Computed values

[GGA-PBEsol] Fe2Pt3Ni3 [No. 25], +2.4% biaxial strain in the (001) plane: average volume per atom = 13.0 A^3/atom